When NaHg (R$\bar{3}$m, #166) (under 4 GPa) is calculated with PET-OMat-S (machine-learned potential), the enthalpy relative to the Pmma structure is 90.42 meV/atom.